{"compound": "(111) superlattice composed of the perovskites SrTiO3 and BaTiO3", "system": "alternating 2 and 2 cation planes, zero stress", "method": "LDA", "remark": "not checked against measurements", "energy with respect to 0.5 SrTiO3 + 0.5 BaTiO3 in their perovskite phases [meV per formula unit]": 24.3}